Computed values

- non-polar orthorhombic HfO₂ (space group Pbcn) co-doped with 3.12 cat.% Sr and 3.12 cat.% W, stress-free, one quasi-random Hf30SrWO64 cell: r2SCAN+rVV10 mean Bader charge of Sr 1.61 e, mean Bader charge of Hf 2.73 e, mean Bader charge of W 3.17 e, mean Bader charge of O -1.36 e